r2SCAN + SOC gives Zr4CoSi (P4/mcc, No. 124) an orbital moments (spins along c, Zr) of -0.005 μB and an orbital moments (spins along a, Zr) of -0.006 μB.

r2SCAN+U+rVV10 predicts that LiIn2VCl5 (Cmc21, No. 36) has a Curie Weiss temperature of 4.2 K.

As measured, Gd2CuO4 (T', I4/mmm) has a Néel temperature of 285 K (Cu sublattice ordering, approximate, magnetic susceptibility). r2SCAN meta-GGA predicts that Gd2CuO4 (Cmce, No. 64) has a Neel temperature of 202 K, a mean field temperature of 412 K, a Curie Weiss temperature of -25 K and a magnon bandwidth of 462 meV.

r2SCAN meta-GGA gives the 193Ir Mössbauer spectrum of La8IrIn2 (C2/m, No. 12) a quadrupole splitting (Ir) of 5.01 mm/s, a field gradient Vzz (Ir) of 30.1 ×10²¹ V/m² and a field gradient's asymmetry (Ir) of 0.70.

r2SCAN meta-GGA predicts that the 197Au Mössbauer spectrum of NiAuAs4 (P21/c, No. 14) has a quadrupole splitting (Au) of 0.32 mm/s, a field gradient Vzz (Au) of 2.94 ×10²¹ V/m² and a field gradient's asymmetry (Au) of 0.30.

r2SCAN+rVV10 predicts that LaYC (C2/m, No. 12) has a nearest neighbours (Y–C) of 2.47 Å and a nearest neighbours (La–C) of 2.62 Å.

r2SCAN meta-GGA predicts that Cd2Si2As3P (C2) has a rms displacement at 298 K (As, a) of 0.098 Å, a rms displacement at 298 K (As, b) of 0.090 Å, a rms displacement at 298 K (As, c) of 0.090 Å, a rms displacement at 298 K (P, a) of 0.085 Å, a rms displacement at 298 K (P, b) of 0.089 Å and a rms displacement at 298 K (P, c) of 0.090 Å.

r2SCAN+rVV10 with HSE06 band edges gives Pnnm FeSe2(101) on P-4m2 AlInAs2(001) [zincblende (100)] a valence offset (film less substrate) of 0.32 eV and a conduction offset (film less substrate) of 0.47 eV.

r2SCAN+U gives YVO3 (P21/c, No. 14) an elastic constant (C46) of 2.2 GPa.

r2SCAN meta-GGA gives YHfIrO6 (P-31c) a Curie Weiss temperature of 17 K.

r2SCAN meta-GGA gives La2MgIn2 (P4/mbm, No. 127) a field gradient Vzz (La) of 7.41 ×10²¹ V/m², a field gradient's asymmetry (La) of 0.35, a quadrupole coupling size (La) of 36.9 MHz, a highest NQR line (La) of 7.81 MHz, a field gradient Vzz (Mg) of 1.28 ×10²¹ V/m² and a field gradient's asymmetry (Mg) of 0.00.

r2SCAN meta-GGA predicts that V3RuIr2 (P4/mmm, No. 123) has a quadrupole coupling size (Ir) of 193 MHz and a highest NQR line (Ir) of 96.5 MHz.

r2SCAN + SOC predicts that ZrOTe (P4/nmm, No. 129) (remark: The undoped crystal's own electrons and holes change the coefficient by 10 μV/K or more up to 10¹⁸ per cm³ at 600 K and up to 10¹⁹ at 900 K, and the second set's often at heavier doping and lower temperature too. Those values hang on the gap, and on giving electrons and holes the same relaxation time. r2SCAN usually makes a gap too narrow. HSE06 gives these bands a gap of 1.04 eV) has a undoped Seebeck coefficient with scattering by density of states (300 K) of 1013 μV/K.

r2SCAN meta-GGA predicts that BaPtIn2Ge (I4mm, No. 107) has a field gradient Vzz (Pt) of -8.33 ×10²¹ V/m² and a field gradient's asymmetry (Pt) of 0.00.

r2SCAN+rVV10 with HSE06 band edges gives the BiPO4(10-10) [P3121]/ZrO2(111) [Fm-3m] heterointerface a valence offset (film less substrate) of -0.33 eV and a conduction offset (film less substrate) of -0.41 eV.

r2SCAN meta-GGA predicts that Y2ScZnC (P4/mmm, No. 123) has a resistivity times mean free path along worst axis of 52.8 ×10⁻¹⁶ Ω m².

r2SCAN with HSE06 band edges gives an interstitial hydrogen atom in Ba4Hf3O10 (I4/mmm, No. 139) (under the most favorable growth conditions for the defect) a formation energy with Fermi level in mid gap of 0.83 eV.

r2SCAN with HSE06 band edges predicts that niobium replacing zirconium in Ca2Zr3O8 (C2/m, No. 12) (4h position, fractional coordinates 0, 0.26, 0.5) has a transition level above valence band (+1/0) of 4.39 eV, a transition level below conduction band (+1/0) of 1.01 eV, a transition level above valence band (0/-1) of 4.84 eV, a transition level below conduction band (0/-1) of 0.56 eV, a transition level above valence band (-1/-2) of 5.34 eV and a transition level below conduction band (-1/-2) of 0.05 eV.

r2SCAN+rVV10 gives Cd(OH)Cl (P63mc, No. 186) a rms displacement along one axis at 0 K (Cd) of 0.046 Å, a rms displacement along one axis at 0 K (O) of 0.062 Å, a rms displacement along one axis at 0 K (H) of 0.142 Å and a rms displacement along one axis at 0 K (Cl) of 0.059 Å.

r2SCAN+rVV10 predicts that AuSb2 (Pnnm, No. 58) has a field gradient Vzz (Au) of -5.88 ×10²¹ V/m², a field gradient's asymmetry (Au) of 0.18, a quadrupole coupling size (Au) of 77.8 MHz and a highest NQR line (Au) of 39.1 MHz.

r2SCAN meta-GGA predicts that ordered AgHg0.5Cd0.5F4 (F222, No. 22) has a field gradient Vzz (Hg) of 4.08 ×10²¹ V/m², a field gradient's asymmetry (Hg) of 0.66, a quadrupole coupling size (Hg) of 38.2 MHz and a highest NQR line (Hg) of 20.4 MHz.

r2SCAN+rVV10 gives Pd(SO4)2 (C2/m, No. 12) (temp. 600 K) a median free path (heat carriers) of 6.5 nm.

r2SCAN + SOC gives MoFe4 (I4/mmm) a magnetic anisotropy constant of -0.094 MJ/m³ and a magnetic anisotropy energy of -0.0091 meV per magnetic atom.

r2SCAN meta-GGA gives Sc6MnGa2 (P-62m, No. 189) a Curie temperature of 719 K.